{"compound": "alpha-alumina", "space_group": "R-3c", "system": "Fe_Al center, charge 0, spin 5/2, about C3 symmetry, nucleus: Al with 6 O at 1.85 to 1.97 Å, 2.82 Å from the atom with the most spin, mean of 3 alike", "method": "PBEsol on HSE06 geometries", "²⁷Al CQ [MHz]": 1.82, "site spin magnetisation (Voronoi-cell integration) [electrons]": 0.001}
{"compound": "wurtzite AlN", "space_group": "P63mc", "system": "B on Al's site next to a vacancy of Al, charge -2, spin 1/2, about C1 symmetry, nucleus: Al with 4 N at 1.87 to 1.92 Å, 4.29 Å from the atom with the most spin", "method": "PBEsol on HSE06 geometries", "²⁷Al CQ [MHz]": 2.26, "site spin magnetisation (Voronoi-cell integration) [electrons]": 0.011}